{"formula": "W5Mo", "sg": "P-3m1", "xc": "GGA-PBEsol", "density of states within about 0.2 eV of the Fermi energy [states/eV per atom]": 0.501, "directionally averaged bare plasma frequency [eV]": 7.869, "in-plane Drude plasma frequency [eV]": 7.864, "bare c-axis plasma frequency ωp,c [eV]": 7.878, "ρ × λ (directional average) [10⁻¹⁶ Ω m²]": 7.582, "ρ0λ within the basal plane [10⁻¹⁶ Ω m²]": 7.643}
{"formula": "WVS3Te", "sg": "P3m1", "xc": "PBEsol+SOC", "density of states within about 0.2 eV of the Fermi energy [states/eV per atom]": 0.435, "largest on-site spin moment [μB]": 0.632, "maximum on-site orbital magnetic moment (absolute value) [μB]": 0.011}
{"formula": "Ba2Ni2In", "sg": "R-3m", "case": "at 1 GPa", "xc": "r²SCAN", "density of states within about 0.2 eV of the Fermi energy [states/eV per atom]": 1.001}
{"formula": "Ti2Au", "sg": "I4/mcm", "xc": "HSE", "density of states within about 0.2 eV of the Fermi energy [states/eV per atom]": 0.971}
{"formula": "Cu3Sn4", "sg": "C2/m", "case": "+3.38% shear strain between [100] and [010]", "xc": "SG4", "density of states within about 0.2 eV of the Fermi energy [states/eV per atom]": 0.351, "strain energy Es [meV per atom]": 2.510, "shear stress [GPa]": 1.152}
{"formula": "Ca2MgGa3", "sg": "R-3m", "xc": "vdW-DF3-opt1", "density of states within about 0.2 eV of the Fermi energy [states/eV per atom]": 0.464}
{"formula": "TaMo2", "sg": "Fd-3m", "xc": "HISS", "density of states within about 0.2 eV of the Fermi energy [states/eV per atom]": 0.535, "G_VRH [GPa]": 72.79, "VRH Young's modulus [GPa]": 200.4, "second-order elastic constant C11 [GPa]": 331.6, "second-order elastic constant C12 [GPa]": 239.1, "second-order elastic constant C44 [GPa]": 98.61}
{"formula": "SnSTe", "sg": "C2/m", "case": "under biaxial strain of +0.8% in the (100) plane", "xc": "rVV10", "density of states within about 0.2 eV of the Fermi energy [states/eV per atom]": 0.363, "strain energy Es [meV per atom]": 0.900, "half-trace of the in-plane stress tensor (compression negative) [GPa]": 0.536}
{"formula": "ScInSb2Te6", "sg": "R3m", "xc": "rVV10", "density of states within about 0.2 eV of the Fermi energy [states/eV per atom]": 0.275}
{"formula": "Ta2WNb", "sg": "F-43m", "case": "with the lattice vectors of Ta2WMo", "xc": "DFT-LDA", "density of states within about 0.2 eV of the Fermi energy [states/eV per atom]": 0.935, "mean magnitude of the group velocity on the Fermi surface [10⁵ m/s]": 6.837}
{"formula": "ordered Sr0.5Ca0.5Br", "sg": "R-3m", "xc": "vdW-DF3-opt2", "density of states within about 0.2 eV of the Fermi energy [states/eV per atom]": 0.602, "mean magnitude of the group velocity on the Fermi surface [10⁵ m/s]": 3.340}
{"formula": "WMo2Pt", "sg": "P4/mmm", "xc": "r²SCAN", "density of states within about 0.2 eV of the Fermi energy [states/eV per atom]": 0.749, "mean magnitude of the group velocity on the Fermi surface [10⁵ m/s]": 6.275}
{"formula": "SrAuNiZn", "sg": "R3m", "xc": "BEEF-vdW", "density of states within about 0.2 eV of the Fermi energy [states/eV per atom]": 0.560, "mean magnitude of the group velocity on the Fermi surface [10⁵ m/s]": 4.549}
{"formula": "manganese diselenide (MnSe2)", "sg": "P63/mmc", "case": "with the lattice vectors of VSe2", "xc": "optB88-vdW", "density of states within about 0.2 eV of the Fermi energy [states/eV per atom]": 0.826, "spin polarization ratio near the Fermi energy [%]": -44.07, "largest on-site spin moment [μB]": 2.300, "observed": "unstrained MnSe2 (pyrite, Pa-3): ordered moment = 5 μB (for Mn)"}
{"formula": "Sr3InO", "sg": "Pm-3m", "xc": "GGA-PBEsol", "density of states within about 0.2 eV of the Fermi energy [states/eV per atom]": 0.978, "G_VRH [GPa]": 18.09, "VRH Young's modulus [GPa]": 47.55, "second-order elastic constant C11 [GPa]": 51.79, "second-order elastic constant C12 [GPa]": 38.10, "second-order elastic constant C44 [GPa]": 33.86}
{"formula": "ScIr3B2", "sg": "P6/mmm", "xc": "HSE", "density of states within about 0.2 eV of the Fermi energy [states/eV per atom]": 0.202}
{"formula": "LaNi2Si", "sg": "R-3m", "xc": "GGA-PBEsol", "density of states within about 0.2 eV of the Fermi energy [states/eV per atom]": 0.707, "mean magnitude of the group velocity on the Fermi surface [10⁵ m/s]": 4.233}
{"formula": "Pt3Pd", "sg": "Cmmm", "case": "with the lattice vectors of Pt3Cu", "xc": "GGA-PBEsol", "density of states within about 0.2 eV of the Fermi energy [states/eV per atom]": 1.709, "mean magnitude of the group velocity on the Fermi surface [10⁵ m/s]": 3.509, "directionally averaged bare plasma frequency [eV]": 8.173, "ρ × λ (directional average) [10⁻¹⁶ Ω m²]": 3.845}
{"formula": "HfRuFe4", "sg": "F-43m", "xc": "HSE", "density of states within about 0.2 eV of the Fermi energy [states/eV per atom]": 0.242, "spin polarization ratio near the Fermi energy [%]": 41.20, "G_VRH [GPa]": 90.32, "VRH Young's modulus [GPa]": 230.1, "second-order elastic constant C11 [GPa]": 294.6, "second-order elastic constant C12 [GPa]": 106.9}
{"formula": "LaSc2InN4", "sg": "P4/mmm", "case": "with the lattice vectors of YSc2InN4", "xc": "mTASK", "density of states within about 0.2 eV of the Fermi energy [states/eV per atom]": 0.060}
{"formula": "MgPdGa", "sg": "I4mm", "xc": "SCAN", "density of states within about 0.2 eV of the Fermi energy [states/eV per atom]": 0.270, "mean magnitude of the group velocity on the Fermi surface [10⁵ m/s]": 8.928}
{"formula": "SrPd2SiSb", "sg": "I4mm", "xc": "GGA-PBEsol", "density of states within about 0.2 eV of the Fermi energy [states/eV per atom]": 0.496, "G_VRH [GPa]": 34.37, "VRH Young's modulus [GPa]": 91.58, "second-order elastic constant C11 [GPa]": 151.1, "second-order elastic constant C12 [GPa]": 46.41, "second-order elastic constant C13 [GPa]": 72.57}
{"formula": "fluorite-type PtSn2", "sg": "Fm-3m", "case": "+1.2% biaxial strain in the (110) plane", "xc": "OFR2", "density of states within about 0.2 eV of the Fermi energy [states/eV per atom]": 0.343, "mean magnitude of the group velocity on the Fermi surface [10⁵ m/s]": 8.697, "strain energy Es [meV per atom]": 2.701, "half-trace of the in-plane stress tensor (compression negative) [GPa]": 1.639}
{"formula": "La3SnO", "sg": "Pm-3m", "case": "-1.6% biaxial strain in the (001) plane", "xc": "r²SCAN", "density of states within about 0.2 eV of the Fermi energy [states/eV per atom]": 0.930, "strain energy Es [meV per atom]": 6.386, "half-trace of the in-plane stress tensor (compression negative) [GPa]": -2.553}
{"formula": "YFe2Ga2C", "sg": "P4/mmm", "case": "-1.5% biaxial strain in the (001) plane", "xc": "SOGGA", "density of states within about 0.2 eV of the Fermi energy [states/eV per atom]": 0.574, "strain energy Es [meV per atom]": 8.190, "half-trace of the in-plane stress tensor (compression negative) [GPa]": -6.920}
{"formula": "Sr3Ga2SnPb", "sg": "Imm2", "case": "with the lattice vectors of Sr3Ga2SnGe", "xc": "GGA-PBEsol", "density of states within about 0.2 eV of the Fermi energy [states/eV per atom]": 0.295}
{"formula": "beta-lithium aluminide", "xc": "r²SCAN", "density of states within about 0.2 eV of the Fermi energy [states/eV per atom]": 0.155, "mean magnitude of the group velocity on the Fermi surface [10⁵ m/s]": 5.241, "directionally averaged bare plasma frequency [eV]": 2.507, "ρ × λ (directional average) [10⁻¹⁶ Ω m²]": 42.37}
{"formula": "LaTi2Si2C", "sg": "P4/mmm", "xc": "LAK", "density of states within about 0.2 eV of the Fermi energy [states/eV per atom]": 0.387}
{"formula": "Mo2IrNi", "sg": "Cmmm", "xc": "GGA-PBEsol", "density of states within about 0.2 eV of the Fermi energy [states/eV per atom]": 0.821, "mean magnitude of the group velocity on the Fermi surface [10⁵ m/s]": 3.915, "G_VRH [GPa]": 144.4, "VRH Young's modulus [GPa]": 373.3, "directionally averaged bare plasma frequency [eV]": 6.158, "ρ × λ (directional average) [10⁻¹⁶ Ω m²]": 7.269}
{"formula": "Pd5Ge", "sg": "R32", "case": "with the lattice vectors of Pd5Sn", "xc": "r²SCAN", "density of states within about 0.2 eV of the Fermi energy [states/eV per atom]": 0.765}
{"formula": "RbMoSeO6", "sg": "P312", "case": "+1% uniaxial strain along [11-20]", "xc": "OFR2", "density of states within about 0.2 eV of the Fermi energy [states/eV per atom]": 0.193, "strain energy Es [meV per atom]": -0.110, "axial stress under uniaxial loading (tensile positive) [GPa]": 1.040}
{"formula": "CsCl-type YZn", "xc": "DFT-LDA", "density of states within about 0.2 eV of the Fermi energy [states/eV per atom]": 1.183, "mean magnitude of the group velocity on the Fermi surface [10⁵ m/s]": 2.733}